Q: What does DFT-PBEsol give for tetragonal Pd₄Pt₄Si₃Ge (I4mm)?
A: The average volume per atom is 15 Å^3/atom.

Q: What does DFT-PBEsol give for Ni-site As in CuAl2-type Ta₂Ni (I4/mcm) (1 of 8 replaced)?
A: The ΔE_sub is -1.0 eV.

Task: estimate the HISS result for triclinic In₃Ga₃AlAs₇ (P1).
Answer: computed width of the largest electronic gap close to EF 1.257 eV and computed E_gap (HOMO-LUMO) 1.257 eV

Task: estimate the DFT-r2SCAN result for a neutral Zr vacancy (5-fold site) in HfZr2Pd4As4 (P1) (33-atom cell).
Answer: average outward movement of the atoms coordinating the defect site -0.011 angstrom and largest host-atom relaxation distance 0.183 angstrom

Q: What does DFT-PBEsol give for the (100) surface of monoclinic NbWGe₂Si₂ (C2/m) (t_film = 12.2 Å)?
A: The E_vac − EF is 4.3 eV.

Task: estimate the DFT-r2SCAN result for Sn-site Mo in δ-AuSn (P6₃/mmc) (1 of 16 replaced) (remark: doubtful).
Answer: ΔE_sub 2.7 eV

Task: estimate the optPBE-vdW result for SrAgGe3 (I4mm).
Answer: DOS near EF (about ±0.4 eV) 0.307 states/eV per atom

Task: estimate the r2SCAN+D3(BJ) result for S-site Cl (site 1 of 4) in monoclinic TaSn₃S₈ (P2/m) (1 of 16 replaced).
Answer: ΔE_sub -0.1 eV

Task: estimate the DFT-HSE06 result for a neutral Se interstitial in orthorhombic Cd₄Se₃Te (Amm2) (32 atoms per supercell, pure elements as reference) (remark: doubtful: it includes the strain energy of another functional's geometry).
Answer: formation energy E_f 1.3 eV

Task: estimate the DFT-r2SCAN result for the (112̄0) surface of rhombohedral Cu₄Al₃ (R3m) (t_film = 4.1 Å).
Answer: mean NN distance 2.473 angstrom, slab thickness d between the centres of the outermost atoms 2.900 angstrom and separation of the closest pair of atoms 2.321 angstrom

Q: What does DFT-HSE06 give for Ga-site Zn (site 4 of 4) in monoclinic Ga₄Al₃N₇ (Cm) (1 of 8 replaced) (remark: doubtful: it includes the strain energy of another functional's geometry)?
A: The ΔE_sub is 3.2 eV.

Task: estimate the DFT-PBEsol result for Cl-site Br (2-fold site) in tetragonal KMnCl₃ (potassium manganese chloride) (I4/mcm) (1 of 24 replaced).
Answer: total spin magnetic moment of the cell 0.000 μB and largest atomic spin magnetic moment 4.307 μB